Task: estimate the r2SCAN+rVV10 result for monoclinic Au<sub>2</sub>GeBr<sub>6</sub> in C2/c.
Answer: electric field gradient V<sub>zz</sub> at Ge -0.34 ×10²¹ V/m², germanium electric field gradient (EFG) asymmetry parameter 0.81, Ge quadrupolar coupling magnitude 1.62 MHz and highest nuclear quadrupole resonance frequency of germanium 0.255 MHz

Task: estimate the DFT-r2SCAN result for tetragonal VPdGa<sub>2</sub> in P4/mmm.
Answer: electric field gradient V<sub>zz</sub> at V 0.51 ×10²¹ V/m², vanadium electric field gradient (EFG) asymmetry parameter 0.00, V quadrupolar coupling magnitude 0.641 MHz, highest nuclear quadrupole resonance frequency of vanadium 0.137 MHz, electric field gradient V<sub>zz</sub> at Pd 6.94 ×10²¹ V/m² and palladium electric field gradient (EFG) asymmetry parameter 0.00

Q: What does DFT-r2SCAN give for La2Pd4AgSi3 in P-4m2?
A: The electric field gradient V<sub>zz</sub> at La is -4.90 ×10²¹ V/m², the lanthanum electric field gradient (EFG) asymmetry parameter is 0.55, the La quadrupolar coupling magnitude is 24.4 MHz, the highest nuclear quadrupole resonance frequency of lanthanum is 5.07 MHz, the electric field gradient V<sub>zz</sub> at Ag is 8.78 ×10²¹ V/m² and the silver electric field gradient (EFG) asymmetry parameter is 0.00.

Q: What does r2SCAN+rVV10 give for tetragonal Cs<sub>2</sub>Hg<sub>2</sub>SnCl<sub>4</sub> in I4/mmm?
A: The electric field gradient V<sub>zz</sub> at Cl is 6.25 ×10²¹ V/m², the chlorine electric field gradient (EFG) asymmetry parameter is 0.10, the Cl quadrupolar coupling magnitude is 12.3 MHz and the highest nuclear quadrupole resonance frequency of chlorine is 6.18 MHz.

Task: estimate the DFT-r2SCAN result for tetragonal CaPt<sub>4</sub>Zn<sub>8</sub> in I4/mmm.
Answer: electric field gradient V<sub>zz</sub> at Ca 1.58 ×10²¹ V/m², calcium electric field gradient (EFG) asymmetry parameter 0.00, Ca quadrupolar coupling magnitude 1.56 MHz and highest nuclear quadrupole resonance frequency of calcium 0.335 MHz

Q: What does r2SCAN+rVV10 give for Cu2HgI4 in P-42m?
A: The electric field gradient V<sub>zz</sub> at Cu is -0.59 ×10²¹ V/m², the copper electric field gradient (EFG) asymmetry parameter is 0.30, the Cu quadrupolar coupling magnitude is 3.16 MHz, the highest nuclear quadrupole resonance frequency of copper is 1.60 MHz, the electric field gradient V<sub>zz</sub> at I is -31.4 ×10²¹ V/m² and the iodine electric field gradient (EFG) asymmetry parameter is 0.92.

Task: estimate the DFT-r2SCAN result for hexagonal PrMgPt in P-62m.
Answer: electric field gradient V<sub>zz</sub> at Mg 0.77 ×10²¹ V/m², magnesium electric field gradient (EFG) asymmetry parameter 0.41, Mg quadrupolar coupling magnitude 3.70 MHz and highest nuclear quadrupole resonance frequency of magnesium 1.08 MHz

Task: estimate the r2SCAN+rVV10 result for monoclinic Ba<sub>2</sub>InGa<sub>2</sub>As<sub>4</sub> in C2/m.
Answer: electric field gradient V<sub>zz</sub> at Ba 2.29 ×10²¹ V/m², barium electric field gradient (EFG) asymmetry parameter 0.87, Ba quadrupolar coupling magnitude 13.1 MHz, highest nuclear quadrupole resonance frequency of barium 7.32 MHz, electric field gradient V<sub>zz</sub> at In 14.9 ×10²¹ V/m² and indium electric field gradient (EFG) asymmetry parameter 0.02

Task: estimate the r2SCAN+U result for monoclinic Ba<sub>3</sub>Cu<sub>2</sub>RuO<sub>9</sub> in C2/m.
Answer: electric field gradient V<sub>zz</sub> at Cu -11.1 ×10²¹ V/m², copper electric field gradient (EFG) asymmetry parameter 0.04, Cu quadrupolar coupling magnitude 59.0 MHz, highest nuclear quadrupole resonance frequency of copper 29.5 MHz, electric field gradient V<sub>zz</sub> at Ru 6.03 ×10²¹ V/m² and ruthenium electric field gradient (EFG) asymmetry parameter 0.04

Task: estimate the r2SCAN+U result for PbYPuO6 in P-31c.
Answer: electric field gradient V<sub>zz</sub> at Pb 0.48 ×10²¹ V/m², lead electric field gradient (EFG) asymmetry parameter 0.11, electric field gradient V<sub>zz</sub> at Y 8.31 ×10²¹ V/m², yttrium electric field gradient (EFG) asymmetry parameter 0.00, electric field gradient V<sub>zz</sub> at O 5.13 ×10²¹ V/m² and oxygen electric field gradient (EFG) asymmetry parameter 0.29

Task: estimate the r2SCAN+rVV10 result for Zn3AsAt3 in Pm.
Answer: electric field gradient V<sub>zz</sub> at As 1.70 ×10²¹ V/m², arsenic electric field gradient (EFG) asymmetry parameter 0.39, As quadrupolar coupling magnitude 12.8 MHz and highest nuclear quadrupole resonance frequency of arsenic 6.55 MHz

Task: estimate the DFT-r2SCAN result for hexagonal BaY<sub>2</sub>Si<sub>6</sub> in P6/mmm.
Answer: electric field gradient V<sub>zz</sub> at Si -2.17 ×10²¹ V/m² and silicon electric field gradient (EFG) asymmetry parameter 0.86

Task: estimate the DFT-r2SCAN result for orthorhombic Y<sub>3</sub>RuSi<sub>3</sub> in Pnma.
Answer: electric field gradient V<sub>zz</sub> at Ru -1.72 ×10²¹ V/m², ruthenium electric field gradient (EFG) asymmetry parameter 0.82, Ru quadrupolar coupling magnitude 19.1 MHz and highest nuclear quadrupole resonance frequency of ruthenium 5.20 MHz

Task: estimate the r2SCAN+rVV10 result for triclinic C<sub>18</sub>H<sub>14</sub>ClN<sub>3</sub> in P-1.
Answer: electric field gradient V<sub>zz</sub> at Cl 33.7 ×10²¹ V/m², chlorine electric field gradient (EFG) asymmetry parameter 0.07, Cl quadrupolar coupling magnitude 66.6 MHz and highest nuclear quadrupole resonance frequency of chlorine 33.3 MHz

Q: What does DFT-r2SCAN give for La2PdAl2 in C2/m?
A: The electric field gradient V<sub>zz</sub> at Pd is 2.82 ×10²¹ V/m², the palladium electric field gradient (EFG) asymmetry parameter is 0.65, the Pd quadrupolar coupling magnitude is 45.0 MHz and the highest nuclear quadrupole resonance frequency of palladium is 12.6 MHz.

Q: What does r2SCAN+rVV10 give for monoclinic C<sub>5</sub>H<sub>4</sub>ClNO<sub>2</sub> in P2<sub>1</sub>/c?
A: The electric field gradient V<sub>zz</sub> at N is -9.55 ×10²¹ V/m², the nitrogen electric field gradient (EFG) asymmetry parameter is 0.88, the N quadrupolar coupling magnitude is 4.72 MHz, the highest nuclear quadrupole resonance frequency of nitrogen is 4.58 MHz, the electric field gradient V<sub>zz</sub> at Cl is 36.9 ×10²¹ V/m² and the chlorine electric field gradient (EFG) asymmetry parameter is 0.09.

Task: estimate the DFT-r2SCAN result for monoclinic Sc<sub>8</sub>RhAu<sub>2</sub> in C2/m.
Answer: electric field gradient V<sub>zz</sub> at Rh -6.75 ×10²¹ V/m² and rhodium electric field gradient (EFG) asymmetry parameter 0.26

Task: estimate the r2SCAN+rVV10 result for triclinic C<sub>14</sub>H<sub>23</sub>NO<sub>2</sub> in P-1.
Answer: electric field gradient V<sub>zz</sub> at N -8.17 ×10²¹ V/m², nitrogen electric field gradient (EFG) asymmetry parameter 0.09, N quadrupolar coupling magnitude 4.04 MHz and highest nuclear quadrupole resonance frequency of nitrogen 3.12 MHz

Q: What does DFT-r2SCAN give for tetragonal LaPd<sub>2</sub>Au in P4/mmm?
A: The electric field gradient V<sub>zz</sub> at La is 5.27 ×10²¹ V/m², the lanthanum electric field gradient (EFG) asymmetry parameter is 0.00, the La quadrupolar coupling magnitude is 26.2 MHz, the highest nuclear quadrupole resonance frequency of lanthanum is 5.62 MHz, the electric field gradient V<sub>zz</sub> at Pd is -10.4 ×10²¹ V/m² and the palladium electric field gradient (EFG) asymmetry parameter is 0.32.

Q: What does r2SCAN+rVV10 give for orthorhombic LaSe<sub>3</sub> in Cmcm?
A: The electric field gradient V<sub>zz</sub> at La is 5.06 ×10²¹ V/m², the lanthanum electric field gradient (EFG) asymmetry parameter is 0.00, the La quadrupolar coupling magnitude is 25.2 MHz and the highest nuclear quadrupole resonance frequency of lanthanum is 5.40 MHz.

Q: What does DFT-r2SCAN give for orthorhombic NbIrB<sub>3</sub> in Cmcm?
A: The electric field gradient V<sub>zz</sub> at Nb is 4.24 ×10²¹ V/m², the niobium electric field gradient (EFG) asymmetry parameter is 0.01, the Nb quadrupolar coupling magnitude is 32.8 MHz and the highest nuclear quadrupole resonance frequency of niobium is 5.47 MHz.

Task: estimate the r2SCAN+U result for rhombohedral CoSc<sub>2</sub>TiO<sub>6</sub> in R3.
Answer: electric field gradient V<sub>zz</sub> at Co 8.91 ×10²¹ V/m², cobalt electric field gradient (EFG) asymmetry parameter 0.00, Co quadrupolar coupling magnitude 90.5 MHz, highest nuclear quadrupole resonance frequency of cobalt 19.4 MHz, electric field gradient V<sub>zz</sub> at Ti 1.78 ×10²¹ V/m² and titanium electric field gradient (EFG) asymmetry parameter 0.00

Task: estimate the DFT-r2SCAN result for tetragonal Rb<sub>4</sub>OsO<sub>4</sub> in I4/m.
Answer: electric field gradient V<sub>zz</sub> at Rb 6.29 ×10²¹ V/m², rubidium electric field gradient (EFG) asymmetry parameter 0.02, Rb quadrupolar coupling magnitude 20.3 MHz, highest nuclear quadrupole resonance frequency of rubidium 10.1 MHz, electric field gradient V<sub>zz</sub> at O -2.22 ×10²¹ V/m² and oxygen electric field gradient (EFG) asymmetry parameter 0.94

Q: What does DFT-r2SCAN give for tetragonal Zr<sub>2</sub>Ga in I4/mcm?
A: The electric field gradient V<sub>zz</sub> at Zr is 9.06 ×10²¹ V/m², the zirconium electric field gradient (EFG) asymmetry parameter is 0.13, the Zr quadrupolar coupling magnitude is 38.6 MHz, the highest nuclear quadrupole resonance frequency of zirconium is 11.5 MHz, the electric field gradient V<sub>zz</sub> at Ga is 7.48 ×10²¹ V/m² and the gallium electric field gradient (EFG) asymmetry parameter is 0.00.